{"formula": "Li2PbGeSe3S", "sg": "Cm", "xc": "M06-SX", "remark": "doubtful: it includes the strain energy of another functional's geometry", "mixing energy relative to Li2PbGeSe4 and Li2PbGeS4 in the I-42m structure [meV atom⁻¹]": 3.528}